formula, symmetry, case, theory, remark, result
Ag2Hg2P2Se7S, "P1, no. 1", -, PBEsol, -, mean atomic volume 23.8 Å^3/atom
Mg3ZnO4, P-43m, at 16 GPa, r²SCAN, -, calculated energy band gap 3.82 eV
hafnium monosulfide, "I41md, no. 109", keeping the TiS lattice, CHGNet 0.3.0 (machine-learned potential), -, minimum optical phonon frequency ω_min at the Γ point (imaginary modes negative) 118.5 cm-1
Pd3Cu5, "Cmmm, no. 65", under uniaxial strain of +0.8% in the [001] direction, r²SCAN, -, mean atomic volume 12.9 Å^3/atom
CuCdGaTe3, "Cm, no. 8", -, MACE-MPA-0 (machine-learned potential), -, mean atomic volume 31.0 Å^3/atom
Sr2Sc2O5, "C2/m, no. 12", -, HSE06, -, calculated energy band gap 5.26 eV
scheelite-type zirconium orthosilicate, -, (001)-plane biaxial strain: +2.4%, HSE06, -, minimum optical phonon frequency ω_min at the Γ point (imaginary modes negative) 196.4 cm-1
RbMg4P2Bi, "P4/mmm, no. 123", -, PBEsol, -, isotropic shear modulus μ (Hill approximation) 8.67 GPa; Young's modulus E in the Hill approximation 23.36 GPa; elastic stiffness coefficient c11 72.31 GPa; elastic stiffness coefficient c12 10.79 GPa; elastic stiffness coefficient c13 8.83 GPa
InAl4As4P, "R3m, no. 160", -, PET-MAD-S 1.6+D3(BJ) (machine-learned potential), -, "minimum optical phonon frequency ω_min at the Γ point (imaginary modes negative) 42.07 cm-1; isotropic average of the lattice thermal conductivity tensor at 300 K 25.02 W/m-K; lattice thermal conductivity perpendicular to the c axis at 300 K 31.74 W/m-K; κL,c(300 K) 11.59 W/m-K; mean κ_lat of the monoisotopic crystal at T = 300 K 25.04 W/m-K"
ZnSc2Au, "Fm-3m, no. 225", -, r2SCAN+SOC, -, E_form -0.68 eV atom⁻¹
CrIrAu2, "P4/mmm, no. 123", -, HSE06, -, calculated energy band gap 0.00 eV
YGa2Ge2, "I4/mmm, no. 139", -, PBEsol, doubtful: the cell is unstable against strain in DFT, elastic stiffness coefficient c11 107.2 GPa; elastic stiffness coefficient c12 76.21 GPa; elastic stiffness coefficient c13 40.22 GPa; elastic stiffness coefficient c33 160.3 GPa; elastic stiffness coefficient c44 11.14 GPa